Computed values

| Compound | Theory | Remark | Result |
|---|---|---|---|
| Fm-3m TiN(100) on Fd-3m HfMo2(110) | r2SCAN+rVV10 | - | work of separation 3.14 J/m²; shortest distance across 2.11 Å; contact potential -1.22 eV |
| P4$_{2}$/mnm RuO$_{2}$(110)/Pm-3m HoMg(110) interface | r2SCAN+rVV10 | - | work of separation 6.47 J/m²; shortest distance across 2.00 Å; contact potential 1.72 eV |
| Au(001) coating on TiN(001) (rock salt type) | r2SCAN+rVV10 | - | work of separation 1.74 J/m²; work of adhesion (at most twice the metal's surface energy) 1.74 J/m²; contact angle 75.5 degrees; spacing 2.63 Å |
| P4$_{2}$/mnm TaO$_{2}$(101)/I-42d AgInTe$_{2}$(110) interface | r2SCAN+rVV10 | this method failed a lab check: work of separation | work of separation 0.860 J/m² |